Computed values

r2SCAN+rVV10 predicts that substitutional Pd on the Sb site in stibnite diantimony trisulfide (4c site, 5-fold coordinated by sulfur, average site–S distance 2.70 Å) has a d_min(Pd–S), q = +1 of 2.29 Å, a distance of the Pd atom from the lattice site, charge +1 of 0.36 Å, a d_min(Pd–S), q = 0 of 2.40 Å, a distance of the Pd atom from the lattice site, charge 0 of 0.35 Å, a d_min(Pd–S), q = -1 of 2.38 Å and a distance of the Pd atom from the lattice site, charge -1 of 0.17 Å.